First-principles data

rutile germanium oxide was studied in LDA, where its a equals 4.384 angstrom, its c equals 2.872 angstrom, its crystallographic density D$_x$ equals 6.296 g/cm^3, its mean nearest-neighbour distance equals 1.874 angstrom and its shortest nearest-neighbor distance equals 1.874 angstrom. Measurements on GeO2 (P42/mnm) find a = 4.39, c = 2.86 Å (rutile) and a density of 6.28 g/cm³ (argutite, from X-ray cell).
Neutral antisite As on the N sublattice (next to 1 Al) in Al3 As1 In1 N3 [P3m1] (32-atom supercell, +3% in-plane biaxial strain, (0001)-oriented in the ordered crystal's frame) was studied in PBEsol, where its density of states within about 0.4 eV of the Fermi energy equals 0.110 states/eV per atom.
A two-dimensional structure of tin zinc oxide (Sn$_3$ZnO$_4$) [Pmm2] (2 monolayers) was studied in LDA (remark: doubtful), where its ionization potential equals 4.32 eV.
Within LDA, a two-dimensional structure of Bi3 S1 Sb3 Se2 Te6 (remark: doubtful: the cell and its end members may not have kept one structure) is found to have a mixing energy relative to isostructural BiSbSeTe$_2$ and BiSbSTe$_2$ sheets of -0.065 meV/atom.
a (010)-oriented C1 N2 Ti3 surface [Immm] (thickness t = 8.5 Å) was studied in PBEsol, where its density of states within about 0.2 eV of the Fermi energy equals 0.305 states/eV per atom.
Within LDA, a neutral B interstitial in HfTi2N3 [P-3m1] (24-atom cell) is found to have a density of states within about 0.4 eV of the Fermi energy of 0.375 states/eV per atom.
Within PBEsol, Mn3Fe3GaAs [P-4m2] is found to have an average volume per atom of 11.6 Å^3/atom.
A neutral vacancy on the Sb sublattice in cobalt sulfoantimonide [P2$_1$3] (24-atom cell, μ$_i$ = μ$_i$(pure element)) was studied in PBEsol, where its ΔE$_f$ equals 2.91 eV.
KZnBi intermetallic [P4/nmm] was studied in r2SCAN, where its a equals 4.752 angstrom and its c equals 8.155 angstrom.
Within LDA, the (111) surface of La2MnGa6 [Fm-3m] (5.1 Å film) (remark: doubtful: it includes the strain energy of another functional's geometry) is found to have a surface energy per unit area of 1.33 J m⁻².
potassium bismuth sulfide (K$_3$BiS$_4$) [Cmc2$_1$] was studied in PET-OMat-S+D3(BJ) (machine-learned potential), where its ω$_{max}$(Γ) of the simulation cell equals 313.5 cm^-1.
Within LDA, S substituting for As (4-fold site) in Zn4ZrSb2As2 [P4/mmm] (12.5% S) is found to have a density of states within about 0.4 eV of the Fermi energy of 0.311 states/eV per atom.